DFT results

Crystal	Space group	Method	Volume [Å³ per atom]
CrVO(PO4)	Imma	r2SCAN+rVV10	11
BeAlB	F-43m	DFT-PBE	10
cubic CdLu2Te4	Fd-3m, #227	r2SCAN+rVV10	34
cubic Ti3P	Pm-3n, #223	DFT (r2SCAN)	15